Simulation summary

## Co6Fe6NiPt (P4mm, no. 99), uniaxial [100] strain of +3%, laterally clamped
PBE results
net moment: 2.02 μB per atom